Formula; Symmetry; System; Theory; Remark; Result
a C vacancy in a stack of monoclinic HfO2(001) between Ti3AlC(001) electrodes; -; 2.0 Å inside the electrode from interface 1, at a site bonded to 6 Ti, 7.5×10¹³ per cm²; DFT-PBEsol; "one site in one model; the oxide holds a little charge at the Fermi level; only its sign was checked against measurements"; ΔSBH for electrons (positive = increase in effective work function) 0.01 eV
gaseous IrF4; -; name: iridium tetrafluoride; ωB97M-V without VV10//ωB97X-D3(BJ); not checked against measurements; static electronic polarizability (αxx + αyy + αzz)/3 6.23 Å³
*AlH3 → *AlH2 + *H on the Al/Co-terminated CoAl(110) facet; -; -; harmonic transition-state theory on rev-vdW-DF2; this method missed its lab check on barriers; "200 °C forward rate constant, log10(k/s⁻¹) 13.0; 300 °C forward rate constant, log10(k/s⁻¹) 13.1; 400 °C forward rate constant, log10(k/s⁻¹) 13.1; lg(k_rev/s⁻¹) at 300 °C, site-normalised, unit coverages 11.8; log10 of the reactive uptake coefficient per gas-surface collision at T = 300 °C 0.0"
structurally rearranged OH-functionalized amorphous InGaZnO4 that has adsorbed 5.2 HF molecules per square nanometer; -; 1.16 nm² cell; r2SCAN+rVV10; "a rebuilt layer, which a real surface needn't reach; from a provisional projection; one patch of a glass that a learned potential made"; "mean ICOHP of the intact back bonds to Ga, In, Zn before the modification (surface O bonded to 1 H of the added atoms) -4.74 eV; mean ICOHP of the intact back bonds to Ga, In, Zn after the modification (surface O bonded to 1 H of the added atoms) -3.58 eV"
non-crystalline In–Ga–Zn oxide with [In]:[Ga]:[Zn] = 4:1:1; -; "In atom (with a share of the trapped electrons; neighbours O at 2.12, 2.16, 2.21 and 2.24 Å; nearest metal Ga at 2.77 Å; 2.04 Å from the defect) at an O vacancy (charge 0; the missing O was bonded to 2 In, 1 Ga and 1 Zn; nearest metals Ga at 1.3 Å, In at 2.0 Å, In at 2.4 Å, Zn at 2.5 Å and In at 3.5 Å)"; r2SCAN ΔSCF; "not checked against measurements; a learned potential made the glass"; In 3d binding energy relative to the average for indium in the defect-free film -0.35 eV
Cu2O(100) with 5.6 bridging OH per nm² (a model of copper's native oxide), carrying the product of Mo(CO)6 → Mo(CO)5* + CO; -; reaction Mo(CO)5* + H2 → Mo(CO)4(H2)* + CO, 1.43 nm² cell, gas at 10 Pa; transition-state theory on r2SCAN+rVV10; "not checked against measurements; a lower path may exist; the ligand could probably leave far faster unaided"; "log10(net TOF / s⁻¹) at 150 °C, without competing reactions -7.7; log10(net TOF / s⁻¹) at 250 °C, without competing reactions -5.1; log10(net TOF / s⁻¹) at 350 °C, without competing reactions -3.4; log10(net TOF / s⁻¹) at 450 °C, without competing reactions -2.1"
c-Si; -; tellurium substitutional, charge +2, no free-carrier scattering, 1e20 defects/cm³; PBEsol (partly with r2SCAN force constants) + T-matrix and Boltzmann transport; the same calculation in r2SCAN missed its lab check on dopants that give free carriers; "lattice thermal conductivity κL at room temperature for a boundary mean free path of 20 nm 11.8 W m⁻¹ K⁻¹; lattice thermal conductivity κL at room temperature for a boundary mean free path of 100 nm 21.3 W m⁻¹ K⁻¹; lattice thermal conductivity κL at room temperature for a boundary mean free path of 1000 nm 31.5 W m⁻¹ K⁻¹"
clean (110) surface of molybdenum; -; reaction Si(nPr)(OMe)3 → Si(nPr)(OMe)2* + OMe* (Si(nPr)(OMe)3 = trimethoxy(propyl)silane), 1.12 nm² cell; RPBE//r2SCAN+rVV10; not checked against measurements; reaction energy from the separated reactants to the adsorbed products, with the surface annealed -0.57 eV
bare, unpassivated (100) MgO; -; "Cl atom (bonded to Mg of the surface; accepting an H bond from O) of reacted HCl (split into Cl (on Mg) and H (on O)), coverage 0.71 per nm²"; HSE06 ΔSCF on r2SCAN+rVV10 geometries; "its lab check passed, but had no case like this; other products may be lower"; Cl 2p3/2 BE (vs. E_vac of the adsorbate-free surface, one-point calibration to experiment) 201.96 eV
α-quartz SiO2; P3221, trigonal; interstitial nitrogen, charge -1, atom: Si with 3 O at 1.62 to 1.63 Å and 1 N at 1.70 Å, 1.7 Å from the defect; HSE06 ΔSCF on r2SCAN geometries; "such values missed their lab check; the frozen core may make Si's shifts 10 to 20% too large"; Si 2p core-level binding energy shift from the defect-free crystal -1.33 eV
non-crystalline In–Ga–Zn oxide with [In]:[Ga]:[Zn] = 2:1:1; -; O atom (bonded to 3 In and 1 Ga at 1.97 to 2.30 Å), defect-free, quenched sample 1; HSE06 on r2SCAN geometries; "such values missed their lab check; a learned potential made the glass"; oxygen-17 quadrupolar coupling C_Q 2.49 MHz
Si dangling bond (backed by two Si and one O) with added CH3 near the interface of HfO2/SiO2 on Si(001); -; 0.6 Å into the Si from interface 1, the upper (001) face of Si against SiO2; DFT-r2SCAN; "one site in one model; the site was built around H, so may be tight; a lower structure may be missing; not checked against measurements"; "passivation reaction energy (negative if exothermic) exchanging atoms with graphite and H2 molecules (Fermi level at mid-gap of Si) -1.66 eV; CH4 passivation energy E_pass with 1/2 H2 evolved (EF = Ev + Eg/2 of Si, exothermic if negative) -0.42 eV"
hydroxylated α-Al2O3(0001) surface with 15.3 bridging OH groups per nm²; -; "band of the Mo-F stretch of F bonded to Mo (mixed with the bend of OH bonded to two Al; the higher in wavenumber of 2 such; one mode per cell) at the reacting site before the step O-H* + O-MoF5* → (O)2MoF4* + HF (earlier: MoF6 binds at O-H and loses F as HF), 1.4 nm² cell"; rev-vdW-DF2; not checked against measurements; absolute IR intensity A per cell (E-field perpendicular to the surface) 78 km/mol
the gas-phase dissociative electron attachment e⁻ + TaCl3Br2 → TaCl3Br⁻ + Br; -; -; PBE0-D3(BJ)//ωB97X-D3(BJ); "not checked against measurements; a ground state's spin is unsure"; thermochemical threshold at 0 K 1.09 eV
F atom transfer from adsorbed SiCl2F to the Si-terminated NbSi2(10-12) surface, leaving SiCl2*; -; -; rev-vdW-DF2; not checked against measurements; surface reaction energy ΔE, each adsorbate in its own cell 0.17 eV
gaseous SiF3(NMe2); -; name: (dimethylamino)trifluorosilane; ωB97M-V//ωB97X-D3(BJ); -; cation relaxation energy (E_relaxed − E_neutral geometry) -0.54 eV